Computed values

PBEsol on r2SCAN geometries predicts that the recoil ejection of AlF3 from the surface of fluorinated α-Al2O3(1-102) (8.2 terminal + 8.2 bridging F nm⁻²) (AlF3 kicked as a unit along the outward surface normal, shared ligands included, bound by 3 Al-O and 4 F-Al bonds, Al 1.57 Å below the topmost atom, 1.22 nm² supercell, T = 0 K) (remark: not checked against measurements) has a frozen-fragment dissociation energy for loss of neutral AlF3 of 10.50 eV.

PBEsol on r2SCAN geometries gives the recoil ejection of TiF from the surface of clean TiN(100) surface after addition of 16.8 F/nm² (TiF recoiling as a unit along the outward normal, bound to the surface by 5 Ti–N bonds, its Ti initially 1.80 Å below the uppermost atom, 0.71 nm² supercell at 0 K) (remark: not checked against measurements) a frozen-fragment dissociation energy for loss of neutral TiF of 9.49 eV.

r2SCAN+rVV10 on r2SCAN geometries gives the recoil ejection of WO from the surface of bare (001)-oriented monoclinic WO3 surface (WO recoiling as a unit along the outward normal, bound to the surface by 5 W–O bonds, its W initially 1.65 Å below the uppermost atom, 1.08 nm² supercell at 0 K) (remark: not checked against measurements) a frozen-fragment dissociation energy for loss of neutral WO of 19.85 eV.

RPBE on r2SCAN geometries predicts that the recoil ejection of SiF from the surface of H-passivated Si(110) (one H per top-layer Si) after substitution of F for H at 0.8 nm⁻² (recoil group: whole SiF, direction: outward normal, Si-Si bonds to surface: 3, depth of group's Si below highest atom: 1.31 Å, cell: 1.25 nm², temperature: 0 K) (remark: the same calculation in r2SCAN missed its lab check on differences between elements' cohesive energies) has a frozen-fragment dissociation energy for loss of neutral SiF of 5.82 eV.

r²SCAN gives the recoil ejection of O from the surface of fluorinated bixbyite In2O3(111), with 10.1 F per nm² (outward normal impulse on the oxygen atom, bound to the surface via 3 indium neighbors and recessed 1.27 Å from the highest atom, 1.78 nm² simulation cell at 0 K) (remark: not checked against measurements) an energy to remove a neutral O atom to infinity without relaxation of 6.49 eV.

RPBE on r2SCAN geometries gives the recoil ejection of F from the surface of amorphous HfO2 with 6.7 OH per nm², then modified (added HF: 0.8 per nm²) (1.19 nm² slab at 0 K, F launched along the outward normal from 0.48 Å below the top atom, 1 bond to substrate Hf) (remark: not checked against measurements; a learned potential made the glass) an energy to remove a neutral F atom to infinity without relaxation of 6.96 eV.

RPBE on r2SCAN geometries gives the recoil ejection of Cl from the surface of 2×1-reconstructed Si0.5Ge0.5(100) with one H on each dimer atom, modified by H-to-Cl replacement at 1.6 per nm² (outermost Cl atom with 1 Cl-Si bond to the surface, recoil along the outward surface normal, 1.22 nm² cell, 0 K) (remark: not checked against measurements) an energy to remove a neutral Cl atom to infinity without relaxation of 3.93 eV.

PBEsol on r2SCAN geometries gives the recoil ejection of MoCl3 from the surface of monolayer of MoS2, then modified (added Cl: 2.9 per nm²) (kick along the outward normal to the group MoCl3 as a whole, which has 2 Mo-S bonds to the surface and whose Mo lies 2.06 Å below the highest atom, 1.40 nm² cell at 0 K) (remark: not checked against measurements) a frozen-fragment dissociation energy for loss of neutral MoCl3 of 4.13 eV.

r²SCAN gives the recoil ejection of H2O from the surface of rearranged form of amorphous SiO2 with OH, then modified (added HCl: 1.4 per nm²) (kick along the outward normal to the group H2O as a whole, which has no covalent bonds to the surface and whose O lies 2.30 Å below the highest atom, 1.45 nm² cell at 0 K) (remark: not checked against measurements; a learned potential made the glass) a frozen-fragment dissociation energy for loss of neutral H2O of 0.99 eV.

HSE06 on r2SCAN geometries gives the recoil ejection of Si(NH2)2 from the surface of NH2/NH-terminated a-Si3N4, reconstructed, then dosed with HF at 1.7 nm⁻² (Si(NH2)2 recoiling as a unit along the outward normal, bound to the surface by 2 Si–N bonds, its Si initially 1.98 Å below the uppermost atom, 1.16 nm² supercell at 0 K) (remark: not checked against measurements; a learned potential made the glass) a frozen-fragment dissociation energy for loss of neutral Si(NH2)2 of 8.78 eV.

HSE06 on r2SCAN geometries predicts that the recoil ejection of Ga from the surface of clean In0.5Ga0.5As(110) (outward normal impulse on the gallium atom, bound to the surface via 3 arsenic neighbors and recessed 0.84 Å from the highest atom, 1.46 nm² simulation cell at 0 K) (remark: not checked against measurements) has an energy to remove a neutral Ga atom to infinity without relaxation of 5.82 eV.

PBEsol on r2SCAN geometries gives the recoil ejection of P from the surface of clean GaP(110) (outward normal impulse on the phosphorus atom, bound to the surface via 4 gallium neighbors and recessed 2.13 Å from the highest atom, 1.25 nm² simulation cell at 0 K) (remark: not checked against measurements) an energy to remove a neutral P atom to infinity without relaxation of 7.31 eV.

RPBE on r2SCAN geometries gives the recoil ejection of MoF from the surface of initially clean Mo(110) with 4.8 F atoms added per nm² (MoF incl. shared ligands, outward surface-normal kick, 10 Mo-Mo, 1 Mo-F, 2 F-Mo surface bonds, Mo 1.37 Å below the top atom, 0.84 nm² cell, 0 K) (remark: the same calculation in r2SCAN missed its lab check on differences between elements' cohesive energies) a frozen-fragment dissociation energy for loss of neutral MoF of 7.54 eV.

RPBE on r2SCAN geometries predicts that the recoil ejection of Mg from the surface of hydroxylated MgO(111), with 13.1 bridging OH per nm² (kick along the outward normal to the Mg atom, which has 6 Mg-O bonds to the surface and lies 2.02 Å below the highest atom, 0.91 nm² cell at 0 K) (remark: not checked against measurements) has an energy to remove a neutral Mg atom to infinity without relaxation of 10.19 eV.

PBEsol on r2SCAN geometries gives the recoil ejection of Cu from the surface of initially clean Cu(110) with 16.7 Cl atoms added per nm² (surface-normal outward recoil, Cu with 2 Cu-Cu / 4 Cu-Cl bonds to the surface, 1.65 Å below the topmost atom, lateral cell 0.72 nm², 0 K) (remark: the same calculation in r2SCAN missed its lab check on differences between elements' cohesive energies) an energy to remove a neutral Cu atom to infinity without relaxation of 4.52 eV.

r2SCAN+rVV10 on r2SCAN geometries predicts that the recoil ejection of CH from the surface of diamond(100)-(2×1), with one H on each dimer atom (kick along the outward normal to the group CH as a whole, which has 3 C-C bonds to the surface and whose C lies 1.01 Å below the highest atom, 1.01 nm² cell at 0 K) (remark: the same calculation in r2SCAN missed its lab check on differences between elements' cohesive energies) has a frozen-fragment dissociation energy for loss of neutral CH of 11.81 eV.